Within r2SCAN+rVV10, AuBr3 [P21/c] is found to have a crystal density of 6.02 g/cc, a decomposition energy ΔEd (compound minus competing phases) of 9 meV/atom and a cohesive energy of the solid of 2.23 eV per atom.

Within r2SCAN+rVV10, (H3O)Ge2HBr2 [R3m] is found to have a crystal density of 3.35 g/cc and a cohesive energy of the solid of 3.07 eV per atom.

Li2MgF4 [Cmmm] was studied in r2SCAN meta-GGA, where its crystal density equals 2.68 g/cc, its decomposition energy ΔEd (compound minus competing phases) equals 77 meV/atom and its cohesive energy of the solid equals 4.58 eV per atom.

Within r2SCAN meta-GGA, BaPaNi2P2 [P-3m1] is found to have a crystal density of 7.84 g/cc, a cohesive energy of the solid of 5.17 eV per atom and a N(EF) of 0.62 per eV per atom.

Within r2SCAN meta-GGA, Sn3Sb2Te3 [P4/mmm] is found to have a crystal density of 6.51 g/cc, a decomposition energy ΔEd (compound minus competing phases) of 54 meV/atom, a cohesive energy of the solid of 2.85 eV per atom and a N(EF) of 0.09 per eV per atom.

Mg2SnGeP4 [I-4] was studied in r2SCAN meta-GGA, where its crystal density equals 3.21 g/cc, its decomposition energy ΔEd (compound minus competing phases) equals 7 meV/atom and its cohesive energy of the solid equals 3.42 eV per atom.

Within r2SCAN meta-GGA, Rb2UZrO6 [P4/mmm] is found to have a crystal density of 6.49 g/cc and a cohesive energy of the solid of 6.01 eV per atom.

Within r2SCAN meta-GGA, PdCuSn2 [P-3m1] is found to have a crystal density of 8.75 g/cc, a cohesive energy of the solid of 3.87 eV per atom and a N(EF) of 0.312 per eV per atom.

LuCuGe [P63mc] was studied in r2SCAN meta-GGA, where its crystal density equals 9.76 g/cc, its decomposition energy ΔEd (compound minus competing phases) equals -59 meV/atom, its cohesive energy of the solid equals 4.74 eV per atom and its N(EF) equals 0.12 per eV per atom.

inverse Heusler Fe2RhGe was studied in r2SCAN meta-GGA, where its crystal density equals 9.39 g/cc, its decomposition energy ΔEd (compound minus competing phases) equals 63 meV/atom, its cohesive energy of the solid equals 4.88 eV per atom and its N(EF) equals 0.56 per eV per atom.

GaPO4 [C2221] was studied in r2SCAN meta-GGA, where its crystal density equals 3.27 g/cc, its decomposition energy ΔEd (compound minus competing phases) equals 8 meV/atom and its cohesive energy of the solid equals 5.24 eV per atom. Experimentally, it has a density of 3.26 g/cm³ (orthorhombic (pseudotetragonal), metastable modification, X-ray density).

Within r2SCAN meta-GGA, Tc2RuSi2 [I4mm] is found to have a crystal density of 9.10 g/cc, a cohesive energy of the solid of 6.03 eV per atom and a N(EF) of 0.591 per eV per atom.

Within r2SCAN meta-GGA, Sr2(TeO3)Br2 [P1] is found to have a crystal density of 4.19 g/cc, a decomposition energy ΔEd (compound minus competing phases) of 132 meV/atom and a cohesive energy of the solid of 4.27 eV per atom.

Within r2SCAN+rVV10, NaLiS [Pnma] is found to have a crystal density of 2.04 g/cc, a decomposition energy ΔEd (compound minus competing phases) of -9 meV/atom and a cohesive energy of the solid of 3.35 eV per atom.

Within r2SCAN+rVV10, Li2AuSb [P63/mmc] is found to have a crystal density of 7.02 g/cc, a decomposition energy ΔEd (compound minus competing phases) of 17 meV/atom, a cohesive energy of the solid of 3.01 eV per atom and a N(EF) of 0.06 per eV per atom.

SrPd2Si2 [I4/mmm] was studied in DFT (PBE), where its crystal density equals 6.29 g/cc, its decomposition energy ΔEd (compound minus competing phases) equals -53 meV/atom, its cohesive energy of the solid equals 4.37 eV per atom and its N(EF) equals 0.59 per eV per atom.

Within r2SCAN+rVV10, CsCdScTe3 [Cmcm] is found to have a crystal density of 5.33 g/cc, a decomposition energy ΔEd (compound minus competing phases) of 11 meV/atom and a cohesive energy of the solid of 3.47 eV per atom.

CuS [P-6m2] was studied in r2SCAN+rVV10, where its crystal density equals 4.79 g/cc, its decomposition energy ΔEd (compound minus competing phases) equals 11 meV/atom, its cohesive energy of the solid equals 3.88 eV per atom and its N(EF) equals 0.27 per eV per atom. Experiment gives CuS (P63/mmc) a cohesive energy of 670.2 kJ/mol (298 K). Experiment gives CuS (covellite, P63/mmc) a density of 4.76 g/cm³ (natural, 0.14% Fe, 0.11% insoluble).

Within r2SCAN meta-GGA, BaHf2GeS6 [Pmc21] is found to have a crystal density of 5.19 g/cc, a decomposition energy ΔEd (compound minus competing phases) of 39 meV/atom and a cohesive energy of the solid of 5.28 eV per atom.

PbS3 [P-421m] was studied in r2SCAN+rVV10, where its crystal density equals 5.73 g/cc, its decomposition energy ΔEd (compound minus competing phases) equals 86 meV/atom and its cohesive energy of the solid equals 3.33 eV per atom.

Within r2SCAN meta-GGA, Rb2NbOCl5 [I4mm] is found to have a crystal density of 3.03 g/cc, a decomposition energy ΔEd (compound minus competing phases) of -1 meV/atom and a cohesive energy of the solid of 4.02 eV per atom.

Within r2SCAN meta-GGA, KAgSb [P4/nmm] is found to have a crystal density of 4.91 g/cc, a decomposition energy ΔEd (compound minus competing phases) of 98 meV/atom, a cohesive energy of the solid of 2.38 eV per atom and a N(EF) of 0.66 per eV per atom.

Within r2SCAN+rVV10, Sr5Ag6Te2 [P-3m1] is found to have a crystal density of 5.74 g/cc, a decomposition energy ΔEd (compound minus competing phases) of 61 meV/atom, a cohesive energy of the solid of 3.34 eV per atom and a N(EF) of 0.31 per eV per atom.

Ti5Ge3 [P63/mcm] was studied in r2SCAN meta-GGA, where its crystal density equals 5.92 g/cc, its decomposition energy ΔEd (compound minus competing phases) equals -44 meV/atom, its cohesive energy of the solid equals 5.13 eV per atom and its N(EF) equals 0.55 per eV per atom.